Calculated properties

formula; symmetry; method; remark; ΔH_mix relative to ZnO (Fm-3m) and CuO (Fm-3m) [meV per atom]
ZnCu3O4; Pm-3m, no. 221; r2SCAN; doubtful: it includes the strain energy of another functional's geometry; -0.296
Zn3CuO4; Pm-3m, no. 221; r2SCAN; doubtful: it includes the strain energy of another functional's geometry; -0.032